Calculated properties

PBEsol, fully quasi-harmonic gives CaZn2Si2 (I4/mmm) a mean linear thermal expansion coefficient at 300 K (full QHA, PBEsol) of 17.4 ppm/°C.
r²SCAN predicts that CdIn3Sb4 (P-43m) has a mass per unit volume of 5.62 g/cm³, an E_hull (compound itself excluded from the hull) of 55 meV per atom, an E_coh per atom of 2.46 eV/atom and a density of states at the Fermi level of 0.39 per eV per atom.
r2SCAN+rVV10 predicts that LaTeCl (Pnma) has a mass per unit volume of 5.92 g/cm³, an E_hull (compound itself excluded from the hull) of -28 meV per atom and an E_coh per atom of 5.05 eV/atom.
r²SCAN gives AuTl2 (I4/mcm) a formation energy per atom of 0.0 eV/atom.
r2SCAN+rVV10 with independent particles and G0W0's gap gives NaNbTe2 (R3m) a high-frequency dielectric constant ε_∞ in the independent-particle approximation of 13.45 and a polarization anisotropy of the absorption onset of 0.44 eV.
r2SCAN+rVV10 predicts that SbAsO3 (C2/c) has a net magnetization of 0.0 Bohr magnetons per atom.
self-consistent phonons (a learned potential corrected by r2SCAN, on DFT's structure as the potential relaxed it when warm) gives SrLaO2I (Cmcm) (temperature: 300) a lowest static mode wavenumber in the superlattice at 300 K from SCPH using an r2SCAN-corrected machine-learned force field of 13 cm⁻¹, a static-limit frequency of the lowest-lying mode that doubles the unit cell, from SCPH at 300 K with a machine-learned potential corrected to the r2SCAN level of 21 cm⁻¹, a static frequency of the lowest Γ-point optical phonon at 300 K from SCPH with an r2SCAN-corrected potential of 40 cm⁻¹, a lowest optical phonon frequency at q = 0 in the static limit, if the mode is polar, at 300 K from SCPH with a machine-learned potential corrected to r2SCAN of 40 cm⁻¹, a σ^A (300 K, SCPH, r²SCAN-corrected ML potential) of 0.22 and an equilibrium volume at 300 K (SCPH, r2SCAN-corrected MLIP) of 25.13 Å3/atom.
PBEsol, from the Fermi surface predicts that NbNi2Ir (Pmmn) has a mean plasma energy ħω_p of 2.25 eV.
r²SCAN gives ordered Ba0.5Ca0.5ZrO3 (R3) a net magnetization of 0.0 Bohr magnetons per atom.
r2SCAN+rVV10 predicts that Pb2SnCl6 (P212121) has a mass per unit volume of 5.34 g/cm³ and an E_coh per atom of 3.33 eV/atom.
PBE0 predicts that LiTaSiO5 (Cc) has a theoretical minimum vertical gap between the valence and conduction bands of 6.31 eV and a mass per unit volume of 5.15 g/cm³.
r²SCAN gives Li6GeSi2O9 (Cmc21) a high-frequency dielectric constant ε_∞ (r2SCAN) of 2.66.